First-principles data

r2SCAN+rVV10 gives monoclinic C8H6FNO (space group P21) an electron effective mass in a direction tilted 7 degrees from the a axis of 3.0 m0, an effective electron mass in the b direction of 4.3 m0 and an electron effective mass at 7° from the normal to the ab plane of 28 m0. r2SCAN gives trigonal RhIr2Si2 (space group P-3m1) (remark: metallic, and in good metals electrons carry most of the heat) a B/G of 2.26, a speed of sound (longitudinal) of 5.55 km s⁻¹, a shear-wave speed cs of 2.93 km s⁻¹, an average sound speed v_avg of 3.28 km s⁻¹, a Debye temperature θD of 405 K and a minimal lattice thermal conductivity (k_min) of 1.1 W/(m K). r2SCAN predicts that ScNiRu2B (space group P4/mmm) has a formation enthalpy of -0.4 eV/atom. r2SCAN gives monoclinic Sr8Mg2Ga (space group C2/m) a bulk elastic modulus of 16 GPa.